Ba2ZrTiN4 [P4mm] was studied in PBEsol, where its shear modulus (VRH average) equals 45.48 GPa, its Hill Young's modulus EH equals 119.9 GPa, its single-crystal elastic constant C11 equals 179.0 GPa, its single-crystal elastic constant C12 equals 123.2 GPa and its single-crystal elastic constant C13 equals 73.98 GPa.